Calculated properties

When Hg3SSeTe in Cm, No. 8 is calculated with SevenNet-0 (machine-learned potential), the lowest optical phonon at the zone centre (negative if imaginary) is 19.00 cm⁻¹.
When SrCaNBr in #186 is calculated with GW (G0W0@HSE06), the calculated band gap is 3.86 eV.
When Au$_3$InBi$_2$ intermetallic in #139 is calculated with HSE12s (remark: doubtful), the density of states within about 0.2 eV of the Fermi level is 0.367 states/eV per atom.
When CdSnS$_2$ (cadmium tin sulfide) in #12 is calculated with DFT-HSE06, the volume is 22.5 Å³ per atom.
We ran DFT-r2SCAN on AgNi$_2$AlO$_4$ (silver nickel aluminum oxide) in #121 (+2.4% isotropic strain within the (110) plane) and found that its net magnetic moment is 0.50 μB per atom.
We ran DFT (LDA) on CsLuCdBr$_6$ (cesium lutetium cadmium bromide) in #149 and found that its formation energy is -1.79 eV per atom.
When LaNi$_2$In intermetallic in #166 is calculated with DFT-PBEsol, the formation energy is -0.36 eV per atom.
We ran DFT-r2SCAN on SrGeTeO$_6$ in #149 and found that its lowest optical phonon at the zone centre (negative if imaginary) is 126.5 cm⁻¹, its mean lattice thermal conductivity at 300 K is 9.839 W/(m K), its lattice thermal conductivity across the c axis at 300 K is 12.08 W/(m K), its lattice thermal conductivity along the c axis at 300 K is 5.358 W/(m K) and its mean lattice thermal conductivity at 300 K with a single isotope of each element is 10.01 W/(m K).
We ran DFT-r2SCAN on Cu$_2$Tl$_2$STe$_3$ in #5 (remark: without LO-TO splitting) and found that its highest zone-center phonon frequency is 284 cm⁻¹.
In experiments on unstrained Cu2ZnSiS4 (orthorhombic, wurtzite-derived, Pmn21), the band gap is 3.04 eV. We ran RS-DDH on Cu2ZnSiS4 in Pmn21 (+2.25% uniaxial strain along [001], other dimensions held) and found that its calculated band gap is 2.57 eV.
In the lab, AgInSe2 (I-42d) shows a formation enthalpy of -241.8 kJ/mol. We ran MS0 on silver indium diselenide (AgInSe$_2$) in #31 and found that its formation energy is -0.35 eV per atom.
When HfFeGa$_5$ intermetallic in #123 (under uniaxial strain of -1.2% in the [100] direction) is calculated with AM05, the density of states within about 0.2 eV of the Fermi level is 0.369 states/eV per atom.